crystal & space group & case & theory & result \\
\hline
Y$_{2}$Sc$_{2}$O & P4/mmm, No. 123 & neutral V$_\text{Sc}$ center (12-fold site), 30-atom cell & DFT-r2SCAN & mean outward shift of the defect site's first shell of neighbours -0.008 Å; largest shift of a host atom 0.046 Å \\
hR24-WB3 & R-3m & C substituting for B, 1 in 24 & DFT-PBEsol & substitution energy 1.43 eV \\